Computed values

Within LDA, TiNb2N3 (I4/mmm, No. 139) (on the lattice of HfNb2N3) is found to have a density of states within about 0.2 eV of the Fermi level of 0.556 states/eV per atom. CoSi2 (P4/mmm, No. 123) was studied in PET-OMat-S (machine-learned potential) (remark: without LO-TO splitting), where its top optical phonon equals 503 cm-1.